DFT results

Compound  Symmetry  Case  Functional  Remark  Defect formation enthalpy ΔH_f [eV]
BiSbTe2Se  -  neutral Se on the Te site (Se(Te)) (site 1 of 4) in a sheet, 20-atom cell, from the pure elements  LAK  doubtful: it includes the strain energy of another functional's geometry  -0.23
Sc6PTe3Se2  C2/m, No. 12  neutral vacant Te site (Va(Te)) (site 1 of 2), 36-atom cell, from the pure elements  HSE06  doubtful: it includes the strain energy of another functional's geometry  3.73
NbRh5Si  P4/mmm  neutral Si-on-Rh antisite (11-fold site), 28-atom cell, from the pure elements  r²SCAN  -  -0.27
Ti4AuAg  P4/mmm  neutral Ti vacancy (next to 4 Au and 8 Ti), 24-atom cell, from the pure elements  r²SCAN  -  2.83
Sr2IrN2  I4/mmm, No. 139  neutral vacant Sr site (Va(Sr)), 25-atom cell, from the pure elements  PET-OMAD-S (machine-learned potential)  -  3.02
LaYSeS  R3m  neutral S vacancy, 28-atom cell, from the pure elements  r²SCAN+SOC  -  5.14
LaPtInGa2  P4/nmm, No. 129  neutral vacant La site (Va(La)), 30-atom cell, from the pure elements  PBEsol  -  4.22
AlBN2  P-4m2, No. 115  neutral vacant N site (Va(N)) (next to 4 B), 32-atom cell, from the pure elements  HSE06  doubtful: it includes the strain energy of another functional's geometry  6.70
TiMo3S6Se2  Pm, No. 6  neutral Ti on the Mo site (Ti(Mo)) (site 3 of 3), 24-atom cell, from the pure elements  HSE06+D3(BJ)  doubtful: it includes the strain energy of another functional's geometry  -0.38
NbNi2  I4/mmm, No. 139  neutral vacant Ni site (Va(Ni)), 27-atom cell, Ni-rich  AM05  doubtful: it includes the strain energy of another functional's geometry  2.09
Al4B3P3As4  R3m, No. 160  neutral P on the As site (P(As)) (site 4 of 4), 56-atom cell, from the pure elements  r²SCAN+D4  doubtful: it includes the strain energy of another functional's geometry  -0.60
BaCo2Ga9  P6/mmm, No. 191  neutral Ga on the Co site (Ga(Co)), 24-atom cell, from the pure elements  HSE06  doubtful: it includes the strain energy of another functional's geometry  2.94
Ba2Pd3In  R-3m  neutral In-on-Ba antisite, 24-atom cell, from the pure elements  r²SCAN  -  0.06
Ti2Ir3Pt3  Pmmm  neutral Ir-on-Pt antisite (next to 6 Ir, 2 Pt and 4 Ti), 32-atom cell, from the pure elements  PBEsol  -  0.07
Ir4Cu3O12  Im-3, No. 204  neutral Cu on the Ir site (Cu(Ir)), 38-atom cell, from the pure elements  PBEsol  -  0.62
Hf6Al2N  Fm-3m, No. 225  neutral vacant N site (Va(N)), 36-atom cell, from the pure elements  r²SCAN  doubtful  3.37